Simulation summary

crystal, symmetry, method, magnetic moment per atom [μB per atom]
BaRuSi, No. 129, PBE, 0.0